Computed values

According to r2SCAN+rVV10, the etch step (*Si)2SiBr2 + F(g) → (*Si)SiBr2F + *Si• (F• breaking the Si-Si back bond; once the site has reacted with 1 Br2) on Si(100)-(2×1), with one Br on each dimer atom (1.18 nm² cell) (remark: not checked against measurements; includes the strain of a crowded layer; its electronic state is in doubt; one ligand starts as a bridge to another atom; other bonds change too) has a ΔE_rxn (separated reactants → product) of -3.90 eV. According to r2SCAN+rVV10//rev-vdW-DF2, the reaction chd* → cyclo[CH2CHCHCHCHCH]* + H* on Si-terminated hexagonal MoSi2(10-11) (chd: 1,3-cyclohexadiene) (remark: not checked against measurements) has a reaction energy for separately adsorbed reactants and products of 0.18 eV. At the optB88-vdW//r2SCAN+rVV10 level, the reaction O-[C5H13O2Si]* + HfCp(NMe2)3 → O-Hf(C5H5)(NMe2)2* + [C5H13O2Si]NMe2* (HfCp(NMe2)3 = (cyclopentadienyl)tris(dimethylamido)hafnium) at a full inhibitor layer of trimethoxy(propyl)silane (bound by Si(nPr)(OMe)3 + H* → SiC5H13O2* + CH4O; 2.5 per nm²), less one molecule per cell, on amorphous HfO2 surface bearing 6.7 OH groups per nm² (1.19 nm² cell) (remark: not checked against measurements; one patch of a glass that a learned potential made; other bonds change too) shows a reaction energy with the products still adsorbed, referenced to the separated reactants of -0.39 eV. At the RPBE//rev-vdW-DF2 level, Mo(CH3)Cl3* + H* → MoCl3* + CH4* on Mo(110) (remark: this method puts whole depositions too far uphill; a bond is so stretched that an adsorbate may be little more than its pieces) shows a reaction energy for separately adsorbed reactants and products of 0.45 eV. At the RPBE//rev-vdW-DF2 level, the reaction of adsorbed cyclo[C(CHCH)CHCHCHCH] with adsorbed O to adsorbed cyclo[C(CHC)CHCHCHCH] and OH on Ru(10-11) (remark: not checked against measurements) shows a reaction energy for separately adsorbed reactants and products of 0.22 eV. According to RPBE//rev-vdW-DF2, CH2C* dissociation into CH2* and C* on the Co/Si-terminated CoSi(100) surface (remark: not checked against measurements; the surface itself rearranges) has a reaction energy for separately adsorbed reactants and products of 1.17 eV. According to r2SCAN+rVV10//rev-vdW-DF2, the reaction Ni(Me-amd)* → Ni* + Me-amd* on Al/Ni-terminated NiAl(110) (Me-amd: N,N'-dimethylacetamidinate) (remark: this method puts whole depositions too far uphill) has a reaction energy for separately adsorbed reactants and products of 0.32 eV. At the RPBE//rev-vdW-DF2 level, *SiI4 → *SiI3 + *I on C54-TiSi2(111) (Si-terminated) (remark: not checked against measurements) shows a reaction energy for separately adsorbed reactants and products of -1.01 eV.